DFT results

Compound; Space group; System; Method; Remark; Result
HfMgAs2; R3m; -; r²SCAN+D3(BJ); -; electronic density of states near the Fermi level (within about 0.4 eV) 0.201 states/eV per atom
Ni5Si2; P2/m; -; optB86b-vdW; -; electronic density of states near the Fermi level (within about 0.4 eV) 0.597 states/eV per atom
Hf3Ga3Al4Tl2; F222; -; BEEF-vdW; -; "electronic density of states near the Fermi level (within about 0.4 eV) 0.308 states/eV per atom; energy relative to the composition-weighted average of HfGaAl2 and HfGaTl2 in their I4/mmm forms 41.51 meV atom⁻¹"
AuPd2; I4/mmm; Ga incorporated on the Au sublattice (GaAu), 1 out of 9; HSE06 hybrid DFT; -; electronic density of states near the Fermi level (within about 0.4 eV) 0.687 states/eV per atom
Ir2RhTe6; C2/m; -; HISS; -; electronic density of states near the Fermi level (within about 0.4 eV) 0.169 states/eV per atom
Zn3Y2Ge; Fmmm; neutral Ne at an interstitial site (Ne_i), cell size N_atoms = 36; optPBE-vdW; -; electronic density of states near the Fermi level (within about 0.4 eV) 0.487 states/eV per atom
Ru2LaSiAs; I4mm; neutral Ru vacancy (VRu), cell size N_atoms = 25; DFT (PBEsol); -; electronic density of states near the Fermi level (within about 0.4 eV) 0.512 states/eV per atom
Pd8HgLiSr4Sb6; I-42m; -; r2SCAN meta-GGA; -; "electronic density of states near the Fermi level (within about 0.4 eV) 0.412 states/eV per atom; energy relative to the composition-weighted average of Sr2LiPd4Sb3 and Sr2HgPd4Sb3 in their P-4m2 forms -1.615 meV atom⁻¹"
orthorhombic PtSi; Pnma; Pb incorporated on the Si sublattice (PbSi), dopant: Pb, 25%; DFT (PBEsol); -; electronic density of states near the Fermi level (within about 0.4 eV) 0.303 states/eV per atom
In2PSb; P-1; As incorporated on the P sublattice (AsP) (6-fold site), 1 out of 9; HSE06 hybrid DFT; -; electronic density of states near the Fermi level (within about 0.4 eV) 0.249 states/eV per atom
Sr2PtPd3Ga4; P-4m2; neutral Ga vacancy (site 3 of 3), 30-atom cell; HSE06 hybrid DFT; -; electronic density of states near the Fermi level (within about 0.4 eV) 0.377 states/eV per atom
PtCu6Zn; P-6m2; -; HISS; -; electronic density of states near the Fermi level (within about 0.4 eV) 0.244 states/eV per atom
AlMoNbC; P63mc; neutral Al-on-Nb antisite (AlNb), cell size N_atoms = 32; MS-B86bl; -; electronic density of states near the Fermi level (within about 0.4 eV) 0.423 states/eV per atom
Nb3TaAs2P2; Cm; -; r2SCAN meta-GGA; -; "electronic density of states near the Fermi level (within about 0.4 eV) 0.217 states/eV per atom; energy relative to the composition-weighted average of Nb2AsP and Ta2AsP in their Cm forms -2.854 meV atom⁻¹"
Ni2Co2TiZr3Ge4; Pm; -; r2SCAN meta-GGA; -; "electronic density of states near the Fermi level (within about 0.4 eV) 0.634 states/eV per atom; energy relative to the composition-weighted average of Zr2CoNiGe2 and Ti2CoNiGe2 in their Pmc21 forms 6.734 meV atom⁻¹"
BAl3Sb2As2; Cmm2; -; DFT (PBEsol); -; electronic density of states near the Fermi level (within about 0.4 eV) 0.062 states/eV per atom
inverse Heusler CoMn2Sb; -; neutral Sb-on-Co antisite (SbCo), cell size N_atoms = 32; DFT (PBEsol); doubtful; "electronic density of states near the Fermi level (within about 0.4 eV) 0.749 states/eV per atom; spin polarization near the Fermi level 59.43 %; net μ_spin per cell 34 μB; highest spin moment of any atom 3.037 μB"
Ga2MnCr3; P4mm; -; rev-vdW-DF2; -; electronic density of states near the Fermi level (within about 0.4 eV) 0.806 states/eV per atom
Cu2V3Ta; Amm2; -; r2SCAN meta-GGA; -; "electronic density of states near the Fermi level (within about 0.4 eV) 0.847 states/eV per atom; energy relative to the composition-weighted average of V2Cu and Ta2Cu in their Fmmm forms 28.92 meV atom⁻¹"
Ta3HfC2; P63/mmc; neutral Hf vacancy (VHf), cell size N_atoms = 48; optPBE-vdW; -; electronic density of states near the Fermi level (within about 0.4 eV) 0.558 states/eV per atom
ZrCoSi; Pnma; Hf substituting for Zr, 1 in 8; HSE06 hybrid DFT; -; electronic density of states near the Fermi level (within about 0.4 eV) 0.456 states/eV per atom
La3IrPt2; C2/m; -; r2SCAN meta-GGA; -; electronic density of states near the Fermi level (within about 0.4 eV) 0.574 states/eV per atom
ZrHfSeTe3; Cm; -; mBEEF; -; electronic density of states near the Fermi level (within about 0.4 eV) 0.189 states/eV per atom
Y2BaS3; P-3m1; Br incorporated on the S sublattice (BrS) (next to 3 Ba and 3 Y), dopant: Br, 8.33%; r2SCAN meta-GGA; -; electronic density of states near the Fermi level (within about 0.4 eV) 0.383 states/eV per atom